r²SCAN predicts that a Ga atom (bonded to 4 O; 3.74 Å from the defect) at an O vacancy holding one H (charge +1; as H on metal; the missing O was bonded to 1 Ga and 2 Zn; nearest metals Ga at 1.7 Å, Zn at 2.0 Å, Ga at 3.0 Å, Zn at 3.1 Å and Ga at 3.7 Å) in a-InGaZnO4 at a low density of 5.53 g/cm³ (remark: not checked against measurements; a learned potential made the glass; without the cell's charged background, about 0.2 eV higher per unit of positive charge; with the core hole its sign may differ) has an initial-state Ga 1s binding-energy shift (relative to its element's mean in the defect-free film) of -0.26 eV and an initial-state Ga 1s binding-energy shift (relative to the same atom without the defect) of 0.26 eV.